DFT results

La- and W-codoped o-Hf0.5Zr0.5O2 (Pca2₁), La at 6.25% and W at 3.12% of the cation sublattice, fully relaxed, single Zr15Hf14La2WO64 SQS by r2SCAN+rVV10 (remark: not checked against measurements) → lattice constant a 5.282 Å, lattice constant b 5.083 Å, lattice constant c 5.102 Å
zb-AlN with 8.33% P on the anion sublattice, Al48P4N44 supercell, zero stress by DFT-LDA (remark: not checked against measurements) → lattice constant a 4.425 Å
B1-phase Zn0.67Mg0.33O with Sc occupying 8.33% of the cation sites and 4.17% of the cation sites vacant for charge compensation, fully relaxed, single Zn26Mg16Sc4O48 SQS by r2SCAN meta-GGA (remark: not checked against measurements) → lattice constant a 4.261 Å
(Ca, Ti) co-doped layered hexagonal AlN with 16.7% Ca and 16.7% Ti on the cation sites, layers held flat, on a wurtzite-phase (0001) template at +1% epitaxial strain, single quasirandom Al32Ca8Ti8N48 supercell by GGA-PBEsol (remark: not checked against measurements) → lattice constant a 3.287 Å, lattice constant c 4.475 Å
sphalerite-type GaN with Mg and W occupying 37.5% and 12.5% of the cation sublattice, respectively, fully relaxed, single Ga24Mg18W6N48 SQS by DFT-LDA (remark: not checked against measurements) → lattice constant a 4.576 Å
(Y, Al) co-substituted perovskite BaTiO3 (1 Y on Ba sites and 1 Al on Ti sites per 8 formula units), solid solution modeled by a single SQS, zero applied stress, Cm space group, a ≤ b ≤ c in pseudocubic notation by DFT-LDA (remark: not checked against measurements) → lattice constant a 3.904 Å, lattice constant b 3.904 Å, lattice constant c 3.950 Å, volume per formula unit 60.19 Å³, mean bond angle at the anions that join octahedra 174.3 degrees, largest deviation of a cell angle from 90° 0.1 degrees
(111)-oriented CaTiO3/CaZrO3 perovskite superlattice, stress-free P21/c phase, 3/1 cation-plane repeat, referred to the pseudocubic cell with a ≤ b ≤ c by DFT-LDA (remark: not checked against measurements) → lattice constant a 3.805 Å, lattice constant b 3.822 Å, lattice constant c 3.822 Å, volume per formula unit 55.57 Å³, mean bond angle at the anions that join octahedra 150.4 degrees, largest deviation of a cell angle from 90° 1.5 degrees
AlN in the flat-layer P6_3/mmc-type hexagonal structure (planarity imposed), cation sites 6.25% occupied by Si and 2.08% vacant for charge neutrality, on a wurtzite-phase (0001) template at +2% epitaxial strain, single quasirandom Al44Si3N48 supercell by r2SCAN+rVV10 (remark: not checked against measurements) → lattice constant a 3.157 Å, lattice constant c 4.304 Å
polar orthorhombic (Pca21) HfO2 with La on 12.5% of the cation sites and compensating vacancies on 3.12% of the O sites, with the dopants filling adjacent cation planes in turn, normal to the polar phase's c axis, stress-free, Hf28La4O62 cell by HSE06 hybrid DFT (remark: not checked against measurements; the polar phase is strongly distorted) → lattice constant a 5.260 Å, lattice constant b 5.129 Å, lattice constant c 5.135 Å
(Mg, Si) co-doped layered hexagonal AlN with 16.7% Mg and 16.7% Si on the cation sites, layers held flat, on a wurtzite-phase (0001) template at -3% epitaxial strain, single quasirandom Al32Mg8Si8N48 supercell by GGA-PBEsol (remark: not checked against measurements) → lattice constant a 3.032 Å, lattice constant c 4.829 Å
(Be, Ti) co-doped layered hexagonal AlN with 16.7% Be and 16.7% Ti on the cation sites, layers held flat, fully relaxed, single Al32Be8Ti8N48 SQS by DFT-LDA (remark: not checked against measurements) → lattice constant a 3.245 Å, lattice constant c 4.152 Å
Al0.75Sc0.25N in the flat-layer P6_3/mmc-type hexagonal structure (planarity imposed), cation sites 6.25% occupied by Si and 2.08% vacant for charge neutrality, on a wurtzite-phase (0001) template at 0% epitaxial strain, single quasirandom Al32Sc12Si3N48 supercell by r2SCAN meta-GGA (remark: not checked against measurements) → lattice constant a 3.216 Å, lattice constant c 4.516 Å
(La, N) co-substituted perovskite SrZrO3 (1 La on Sr sites and 1 N on O sites per 8 formula units), cell relaxed to zero stress, most favorable configuration found, in space group Pm, pseudocubic coordinate system with a ≤ b ≤ c by r2SCAN+rVV10 (remark: not checked against measurements) → lattice constant a 4.098 Å, lattice constant b 4.101 Å, lattice constant c 4.111 Å, volume per formula unit 69.09 Å³, mean bond angle at the anions that join octahedra 154.7 degrees, largest deviation of a cell angle from 90° 0.5 degrees
planar-constrained hexagonal h-AlN with 33.3% of the cations replaced by Y, on a wurtzite-phase (0001) template at +3% epitaxial strain, single quasirandom Al32Y16N48 supercell by GGA-PBEsol (remark: not checked against measurements) → lattice constant a 3.451 Å, lattice constant c 4.628 Å
rocksalt-structured AlN with 8.33% of its cation sites taken by Li and 8.33% by P, fully relaxed, single Al40Li4P4N48 SQS by GGA-PBEsol (remark: not checked against measurements) → lattice constant a 4.032 Å
zinc blende AlN with Sr on 4.17% of the cation sites and Ge on 4.17% of the cation sites, stress-free, one quasi-random Al44Sr2Ge2N48 cell by GGA-PBEsol (remark: not checked against measurements) → lattice constant a 4.425 Å